According to PET-OMAD-S (machine-learned potential), a neutral Au-on-Ag antisite in AuAgCuIn3 in C2/m (36-atom cell, from the pure elements) has an E_form of -0.30 eV.

According to DFT (PBEsol), a neutral Ga vacancy (site 1 of 3) in Y2Pd3CuGa4 in P-4m2 (30-atom cell, from the pure elements) has an E_form of 1.45 eV.

At the hybrid DFT (HSE06) level, the neutral Rh vacancy in TaIrRh in P63/mmc (36-atom cell, from the pure elements) (remark: doubtful: it includes the strain energy of another functional's geometry) shows an E_form of 1.15 eV.

According to hybrid DFT (HSE06), the neutral Pt vacancy (site 1 of 3) in Pt5AgZn6 in Cmmm (36-atom cell, from the pure elements) (remark: doubtful: it includes the strain energy of another functional's geometry) has an E_form of 1.98 eV.

At the DFT (PBEsol) level, the neutral S vacancy (site 6 of 6) in Li2In2SiS6 in Cc (44-atom cell, from the pure elements) shows an E_form of 2.09 eV.

At the vdW-DF2 level, the neutral As vacancy (site 2 of 6) in Ga3Al2BAs6 in P3m1 (48-atom cell, from the pure elements) (remark: doubtful) shows an E_form of 3.53 eV.

According to hybrid DFT (HSE06), a neutral Al vacancy in NaTl2AlF6 in Fm-3m (40-atom cell, from the pure elements) has an E_form of 12.80 eV.

At the SCAN level, the neutral O vacancy in portlandite (CaH2O2) (45-atom cell, from the pure elements) (remark: doubtful: it includes the strain energy of another functional's geometry) shows an E_form of 4.36 eV.

According to DFT (PBEsol), the neutral Ti vacancy in TiCoAl in Cmcm (36-atom cell, from the pure elements) has an E_form of 2.86 eV.

At the DFT (r2SCAN) level, a neutral Ti-on-W antisite in K2TiWN4 in I-4 (40-atom cell, from the pure elements) shows an E_form of 2.00 eV.

According to DFT (r2SCAN), a neutral Cu self-interstitial in half-Heusler MgCuSb (24-atom cell, from the pure elements) has an E_form of 1.72 eV.

At the vdW-DF2 level, the neutral Sc vacancy in BaScAsO5 in C2/c (32-atom cell, from the pure elements) (remark: doubtful: it includes the strain energy of another functional's geometry) shows an E_form of 12.19 eV.

At the SevenNet-0 (machine-learned potential) level, a neutral Sn-on-As antisite in Sn3Sb2As in I4/mmm (30-atom cell, from the pure elements) shows an E_form of 0.17 eV.

According to r2SCAN+D3(BJ)-ATM, neutral interstitial Li in ordered AlAs0.75Sb0.25 in P3m1 (64-atom cell, from the pure elements) has an E_form of 0.58 eV.

According to WC, the neutral O vacancy (next to 1 Cu and 1 Ru) in Ba3RuCu2O9 in P-3m1 (30-atom cell, from the pure elements) (remark: doubtful: it includes the strain energy of another functional's geometry) has an E_form of 1.66 eV.

At the SevenNet-l3i5 (machine-learned potential) level, the neutral Ag vacancy (next to 9 Ag and 3 In) in Au3Ag5In4 in P3m1 (48-atom cell, from the pure elements) shows an E_form of 0.44 eV.